Formula & Space group & Method & Result \\
\hline
Pt2NiGe3 & R3m & PET-OMat-S (machine-learned potential) & elastic constant C44 7.20 GPa; Poisson's ratio (Hill average) 0.469; longitudinal speed of sound in a polycrystal 3.528 km/s; transverse speed of sound in a polycrystal 0.848 km/s; elastic Debye temperature 111.1 K \\
Ca2BiTaO6 & Amm2 & HSE06@PBE & calculated smallest direct gap 4.607 eV \\
Mg3ScTe4 & Cmmm, no. 65 & PET-OMat-S (machine-learned potential) & energy of formation -0.87 eV per atom \\
CoNi4Ru2Ge4 & P3m1, no. 156 & DFT (LDA) & density of states within about 0.4 eV of the Fermi level 0.830 states/eV per atom \\